Crystal, System, Functional, Remark, "Core-level In 3d5/2 binding energy (from the vacuum level of the adsorbate-free surface, calibrated to one measured line) [eV]"
bare amorphous InGaZnO4, "surface In atom (bonded to 4 O, and to Cl of the adsorbate; 1.2 Å below the adsorbate-free surface's top heavy atom) beside intact adsorbed ZrCl4, coverage 0.86 per nm²", r2SCAN ΔSCF on r2SCAN+rVV10 geometries, "its lab check passed, but had no case like this; one small patch, and a learned potential made the glass; its calibration, in a metal, may not carry over", 450.67